Task: estimate the PBE0-D3(BJ)/SMD//B3LYP-D4 with 12 explicit outer waters result for the aqueous equilibrium [CeF3(H2O)4] + F⁻ ⇌ [CeF4(H2O)3]⁻ + H2O (remark: the same calculation in ωB97M-V/SMD missed its lab check; the method's mean absolute error on like measurements is 3.3 log units).
Answer: lg K for complex formation at 25 °C -1.0